Q: What does HSE06 give for the Zr_La-F_O associate in A-La2O3 (charge +1, spin 1/2, on the O site with 6 La at a mean 2.73 Å, about C1 symmetry, nucleus: La with 6 O at 2.32 to 2.66 Å and 1 F at 2.76 Å, 4.08 Å from the atom with the most spin)?
A: The Voronoi atomic spin population ρ is 0.006 electrons, the d-orbital spin population in the atom's PAW sphere is 0.003 electrons and the atomic f spin population ρ_f (PAW sphere) is 0.001 electrons.

Q: What does r2SCAN give for an ordered alloy with Ga on 1 of 16 Ge sites in Ge in Fd-3m (Ge15Ga (R3m), uncharged cell, stretched in the [111] direction with all other strains free to relax) (remark: not checked against measurements; earlier instabilities weren't tested)?
A: The ideal tensile strength σ_ideal at the first Cauchy stress maximum is 14.9 GPa, the engineering strain at the peak of the tensile stress–strain curve is 18.6 % and the relative change in ideal tensile strength (ITS) compared with the undoped material is 2.6 %.

Task: estimate the r2SCAN result for a recoiling P atom in GaP in F-43m (bonded to 4 Ga, 144-atom cell at 0 K, kicked about 3° off [111], 68° from pointing at a bonded neighbour, on a line that passes 2.0 Å from the Ga atom 4.0 Å ahead, one trajectory after a recoil of 11.9 eV) (remark: not checked against measurements).
Answer: stored defect energy after relaxation 3.68 eV

Q: What does PBE0-D3(BJ)//ωB97X-D3(BJ) give for the vapor-phase conversion of Mo(CH2CHCHCH2)2 into Mo(CH2CHCHCH2)2(SiH2Cl)Cl via SiH2Cl2 oxidative addition (remark: the same calculation in ωB97M-V missed its lab check on transition metals' reaction enthalpies)?
A: The ΔH of reaction at 298 K is -126.9 kJ mol⁻¹.